Q: What does PBE give for cubic CdSe in Fm-3m, No. 225 (remark: doubtful)?
A: The N(E) within ~0.2 eV of E_F is 0.175 states/eV per atom.

Task: estimate the PBEsol result for hexagonal TiS in P-6m2, No. 187 (remark: doubtful).
Answer: N(E) within ~0.2 eV of E_F 0.189 states/eV per atom

Q: What does AM05 give for monoclinic IrPtGeSi in Pm, No. 6?
A: The N(E) within ~0.2 eV of E_F is 0.148 states/eV per atom.

Task: estimate the revPBE result for In4AlN3As2 in R3m (remark: doubtful).
Answer: N(E) within ~0.2 eV of E_F 0.165 states/eV per atom

Task: estimate the RPBE result for monoclinic Ag5CuSn2 in Pm, No. 6 ([001] axis strained uniaxially by -0.5%).
Answer: N(E) within ~0.2 eV of E_F 0.253 states/eV per atom

Q: What does PBEsol give for tetragonal Fe2Co2PtNi in P4mm, No. 99 (remark: doubtful: the k-mesh, or the interpolation on it, may be too coarse)?
A: The N(E) within ~0.2 eV of E_F is 0.766 states/eV per atom and the electron spin polarization in an energy window around E_F is -55.22 %.

Q: What does r2SCAN give for a two-dimensional crystal of ZrCl (both in-plane lattice constants changed by +0.8%) (remark: doubtful)?
A: The N(E) within ~0.2 eV of E_F is 0.179 states/eV per atom.

Q: What does PBE give for CoNiGeSi in P21 (+2% biaxial strain in the (001) plane, other dimensions held)?
A: The N(E) within ~0.2 eV of E_F is 0.521 states/eV per atom, the strain energy is 10.12 meV/atom and the direction-averaged in-plane stress σ_ip (positive for tension) is 6.438 GPa.

Q: What does PBEsol give for tetragonal RuNiSi4 in P4/mmm, No. 123 (ε_biax = -1.5% in the (110) plane)?
A: The N(E) within ~0.2 eV of E_F is 0.373 states/eV per atom.

Q: What does PW91 give for hexagonal FeS in P63/mmc, No. 194?
A: The N(E) within ~0.2 eV of E_F is 1.038 states/eV per atom and the mean Fermi velocity ⟨v_F⟩ is 2.560 10⁵ m/s.

Q: What does PBE give for a two-dimensional crystal of Au2Se2Te (remark: doubtful)?
A: The N(E) within ~0.2 eV of E_F is 0.587 states/eV per atom.

Task: estimate the PW91 result for orthorhombic TiMoSi2 in Pmmm, No. 47.
Answer: N(E) within ~0.2 eV of E_F 0.551 states/eV per atom and mean Fermi velocity ⟨v_F⟩ 4.769 10⁵ m/s

Task: estimate the LDA result for AuBe in R-3m.
Answer: N(E) within ~0.2 eV of E_F 0.304 states/eV per atom, Voigt–Reuss–Hill shear modulus 31.26 GPa, isotropic Young's modulus in the Voigt–Reuss–Hill (VRH) scheme 88.48 GPa and E − E(P213) 276.1 meV/atom

Q: What does r2SCAN give for cubic IrMn3N in Pm-3m, No. 221 (remark: doubtful)?
A: The N(E) within ~0.2 eV of E_F is 1.262 states/eV per atom.

Q: What does r2SCAN give for monoclinic TaNbN2 in C2/m, No. 12 (shear strain of +4.5% between the [001] and [010] directions)?
A: The N(E) within ~0.2 eV of E_F is 0.306 states/eV per atom, the strain energy is 10.88 meV/atom and the shear component of the stress tensor is 7.111 GPa.

Q: What does r2SCAN give for AuCu4In3 in P-6m2 (on the lattice of AuPd4In3)?
A: The N(E) within ~0.2 eV of E_F is 0.346 states/eV per atom.

Task: estimate the r2SCAN+rVV10 result for hexagonal NbWTe4 in P-6m2, No. 187 ([1-100] axis strained uniaxially by +1%).
Answer: N(E) within ~0.2 eV of E_F 0.521 states/eV per atom

Q: What does revPBE give for CoPdPt2Ge2Si2 in I4mm (+0.5% biaxial strain in the (001) plane)?
A: The N(E) within ~0.2 eV of E_F is 0.233 states/eV per atom, the strain energy is 0.502 meV/atom and the direction-averaged in-plane stress σ_ip (positive for tension) is 1.030 GPa.

Task: estimate the LDA result for PtOS in P4/nmm.
Answer: N(E) within ~0.2 eV of E_F 0.559 states/eV per atom

Q: What does PBE give for rhombohedral Zr5Al2C3 in R-3m, No. 166?
A: The N(E) within ~0.2 eV of E_F is 0.300 states/eV per atom.

Task: estimate the PBEsol result for cubic CoFe in Pm-3m, No. 221.
Answer: N(E) within ~0.2 eV of E_F 0.753 states/eV per atom, electron spin polarization in an energy window around E_F -64.68 % and max. atomic spin moment m_s 2.683 Bohr magnetons
Experiment gives it an ordered moment of 2.9 μB (for Fe, ordered alloy, neutron diffraction and magnetometer).

Task: estimate the rSCAN result for cubic HfOs in Pm-3m, No. 221.
Answer: N(E) within ~0.2 eV of E_F 0.124 states/eV per atom

Task: estimate the LDA (VWN) result for monoclinic ZrTi3Si3Ge in Pm, No. 6 (ε_biax = +2.4% in the (001) plane).
Answer: N(E) within ~0.2 eV of E_F 0.323 states/eV per atom

Task: estimate the PBEsol result for cubic Ca3Ga in Fm-3m, No. 225.
Answer: N(E) within ~0.2 eV of E_F 0.716 states/eV per atom, mean Fermi velocity ⟨v_F⟩ 3.769 10⁵ m/s, Voigt–Reuss–Hill shear modulus 12.91 GPa, isotropic Young's modulus in the Voigt–Reuss–Hill (VRH) scheme 33.21 GPa, C11 34.04 GPa and C12 21.78 GPa

Task: estimate the LDA result for cubic MgZn in Pm-3m, No. 221 (at 2.5 GPa).
Answer: N(E) within ~0.2 eV of E_F 0.310 states/eV per atom and mean Fermi velocity ⟨v_F⟩ 12.96 10⁵ m/s

Task: estimate the r2SCAN+rVV10 result for NiIn2O4 in I4/mmm (on the lattice of NiY2O4).
Answer: N(E) within ~0.2 eV of E_F 0.109 states/eV per atom, electron spin polarization in an energy window around E_F 16.31 % and max. atomic spin moment m_s 1.458 Bohr magnetons

Q: What does LDA give for TaZrTe4 in P2/m (on the lattice of TaPtTe4)?
A: The N(E) within ~0.2 eV of E_F is 0.640 states/eV per atom.

Task: estimate the PBE result for hexagonal MoAs in P63/mmc, No. 194.
Answer: N(E) within ~0.2 eV of E_F 0.531 states/eV per atom and mean Fermi velocity ⟨v_F⟩ 5.047 10⁵ m/s

Q: What does PBE give for SbTe4 in P4/mcc (remark: doubtful)?
A: The N(E) within ~0.2 eV of E_F is 0.358 states/eV per atom.

Q: What does r2SCAN give for MAX-phase Ti2AlN (ε_biax = -1% in the (10-10) plane)?
A: The N(E) within ~0.2 eV of E_F is 0.439 states/eV per atom.

Task: estimate the PBEsol result for a two-dimensional crystal of TaMoTe4.
Answer: N(E) within ~0.2 eV of E_F 0.341 states/eV per atom

Q: What does PBEsol give for MnFeCo2 in Imm2 (+1.2% biaxial strain in the (001) plane)?
A: The N(E) within ~0.2 eV of E_F is 0.935 states/eV per atom, the mean Fermi velocity ⟨v_F⟩ is 2.883 10⁵ m/s, the electron spin polarization in an energy window around E_F is 10.03 %, the max. atomic spin moment m_s is 2.789 Bohr magnetons and the direction-averaged in-plane stress σ_ip (positive for tension) is 4.531 GPa.